First-principles data

| compound | space group | system | theory | DMFT-calculated reflectivity R at λ = 633 nm [%] | α_DMFT(λ = 633 nm) [per μm] | E(α = 5 μm⁻¹) in DMFT (insulator) [eV] | solar absorptance αs of the 200 nm insulating film (DMFT) [%] |
|---|---|---|---|---|---|---|---|
| O3TiY | Cc, #9 | double counting: following, bands: r2scan, kelvin: 600, wavelength: 633 | r2SCAN+DMFT at 600 K with no U on the anions | 22 | 18.1 | 1.3 | 74 |